Calculated properties

| Crystal | Space group | Functional | net magnetic moment μ [μB per atom] |
|---|---|---|---|
| orthorhombic AlCd$_{2}$SbSe$_{2}$ | #31 | HSE06 | 0.0 |
| Zn2Te3O8 | C2/c | r²SCAN+rVV10 | 0.0 |